First-principles data

We ran DFT-r2SCAN on a (101̄2)-oriented WBe₂ surface (P6₃/mmc, no. 194) and found that its surface energy γ is 3.67 J m⁻².
We ran DFT-r2SCAN on LaMgZnNbN₄ (P3₁, no. 144) and found that its calculated VBM–CBM gap is 2.43 eV.
We ran DFT-r2SCAN on Ti₂Ni₂In (P4/mbm, no. 127) and found that its calculated VBM–CBM gap is 0.00 eV.
When RuPdAs6 (Pn-3) is calculated with fully quasi-harmonic phonons in HSE06 (with r2SCAN's k-mesh correction), the HSE06 fully quasi-harmonic mean linear CTE at 300 K is 6.9 ×10⁻⁶ K⁻¹.